formula  space group  theory  result
Y4Te3Se5  Fmm2, No. 42  r²SCAN  mean Se–neighbor distance (5 nearest neighbors) 3.043 Å
La4SeS3Cl4  Pm  r²SCAN  mean Se–neighbor distance (5 nearest neighbors) 3.161 Å; mean S–neighbor distance (5 nearest neighbors) 3.118 Å
Ca2Mg2SeS3  Amm2  HSE  mean Se–neighbor distance (5 nearest neighbors) 2.735 Å
Sn3Se2I2  C2/m, No. 12  HSE  mean Se–neighbor distance (5 nearest neighbors) 2.957 Å
Ti6TeSe3  Amm2, No. 38  r2SCAN+D3(BJ)  mean Se–neighbor distance (5 nearest neighbors) 2.595 Å